crystal	system	method	remark	result
amorphous In-Ga oxide (In:Ga = 1:5)	O atom (bonded to 1 In and 2 Ga; 2.80 Å from the defect) at interstitial H (charge -1; as H on metal; nearest metals Ga at 1.9 Å, In at 1.9 Å, Ga at 3.0 Å, Ga at 3.2 Å and Ga at 3.5 Å)	HSE06 on r2SCAN geometries	such values missed their lab check; a learned potential made the glass; usually not the lowest form at this charge	quadrupole coupling C_Q of ¹⁷O 5.92 MHz
amorphous oxide with a metal composition of In:Ga:Zn = 2:1:3	O atom (bonded to 2 Ga and 1 Zn at 1.81 to 2.05 Å), defect-free, quenched sample 5	r2SCAN with semicore states	such values missed their lab check; a learned potential made the glass	quadrupole coupling C_Q of ¹⁷O 4.53 MHz
amorphous-phase In₂O₃	O atom (bonded to 4 In; to 3 In without the defect; 3.95 Å from the defect) at interstitial H (charge -1; as a hydroxyl; nearest metals In at 2.5 Å, In at 2.6 Å, In at 2.6 Å, In at 2.7 Å and In at 3.0 Å)	HSE06 on r2SCAN geometries	such values missed their lab check; a learned potential made the glass; it may ionize in a larger cell; metals trap two of the electrons, and in HSE06 such forms are almost never as stable as charge +1; includes a lasting rearrangement of the glass	quadrupole coupling C_Q of ¹⁷O -3.59 MHz
non-crystalline In-Ga oxide of metal composition In:Ga = 3:1	O atom (bonded to 3 In; 3.73 Å from the defect) at an O vacancy (charge +2; the missing O was bonded to 3 In and 1 Ga; nearest metals In at 2.2 Å, Ga at 2.2 Å, In at 2.3 Å, In at 2.5 Å and In at 3.3 Å)	LAK on r2SCAN geometries	such values missed their lab check; a learned potential made the glass; the structure isn't a minimum in HSE06	quadrupole coupling C_Q of ¹⁷O 3.56 MHz
amorphous oxide with a metal composition of In:Ga:Zn = 4:1:1	O atom (bonded to 3 In at 2.11 to 2.16 Å), defect-free, quenched sample 5	LAK on r2SCAN geometries	such values missed their lab check; a learned potential made the glass	quadrupole coupling C_Q of ¹⁷O 2.72 MHz
amorphous In-Ga-Zn oxide (In:Ga:Zn = 1:3:6)	O atom (bonded to 2 Ga and 2 Zn at 1.86 to 2.10 Å), defect-free, quenched sample 8	LAK on r2SCAN geometries	such values missed their lab check; a learned potential made the glass	quadrupole coupling C_Q of ¹⁷O 2.34 MHz
amorphous oxide with a metal composition of In:Ga:Zn = 1:2:1	O atom (bonded to 1 In, 1 Ga and 2 Zn at 1.81 to 2.24 Å), defect-free, quenched sample 5	LAK on r2SCAN geometries	such values missed their lab check; a learned potential made the glass	quadrupole coupling C_Q of ¹⁷O 1.85 MHz
non-crystalline Ga-Zn oxide of metal composition Ga:Zn = 5:1	O atom (neighbours Ga at 1.91 Å (which has 4 O), Zn at 2.03 Å (4 O), Ga at 2.13 Å (5 O), Ga at 2.21 Å (5 O); 3.1 Å from the defect) at an O vacancy (charge +2; the missing O was bonded to 2 Ga and 1 Zn; nearest metals Zn at 2.2 Å, Ga at 2.4 Å, Ga at 2.9 Å, Zn at 3.3 Å and Ga at 3.3 Å)	HSE06 on r2SCAN geometries	such values missed their lab check; a learned potential made the glass; includes a lasting rearrangement of the glass; the sign means little, as η is near 1	quadrupole coupling C_Q of ¹⁷O 2.63 MHz; field-gradient asymmetry η 0.95